Computed values

formula; symmetry; method; result
Ni3O5; C2/c; PBE; "calculated density 5.74 g/cc; signed distance to the hull of all other phases (positive above) 38 meV per atom; atomisation energy per atom 4.45 eV per atom; Fermi-level density of states 0.57 per eV per atom"
Gd2 Ge1 O6 Zn1; P2₁/c; r²SCAN; net spin moment 0.00 Bohr magnetons per atom